Simulation summary

ε-indium(II) selenide, substitutional Pd on the Se site (Pd_Se) (site 1 of 2), 1 in 16 by rVV10 => ΔE_sub 1.3 eV
orthorhombic ruthenium diboride, substitutional C on the B site (C_B), 1 in 16 by PET-OMat-S (machine-learned potential) => ΔE_sub 1.8 eV
orthorhombic ordered In0.375Ga0.375Al0.25P (P222), substitutional Zn on the Al site (Zn_Al), 1 in 4 by r²SCAN+SOC => ΔE_sub 1.5 eV
V7Ge (Pm-3), Sn substituting for Ge, 1 in 4 by AM05 (remark: doubtful: it includes the strain energy of another functional's geometry) => ΔE_sub 1.2 eV